Rh [Fm-3m], (110) surface, unreconstructed / LDA on rescaled PBEsol geometries (remark: not checked against measurements) / γ_surf 3.09 J m⁻²
unsupported 5-cation-layer ZrO2 (211) slab cleaved from the antipolar Pbca phase, indexed on a 10.1 × 5.3 × 5.1 Å cell, with 4 × (O replaced by NH) on each face per 91 Å² cell / LDA on r2SCAN+rVV10 geometries (remark: not checked against measurements) / γ_surf (mean of both faces, relative to the crystal and free NH3 and H2O at 0 K) 2.13 J m⁻² / formation energy relative to bulk monoclinic P21/c and gas-phase NH3 and H2O at 0 K 631.9 meV per cation / total energy of the corresponding bulk phase relative to the bulk m-phase (P21/c) 26.4 meV per cation / energy per O-to-NH exchange on the clean film by reaction with NH3 and loss of H2O (products minus reactants) 0.989 eV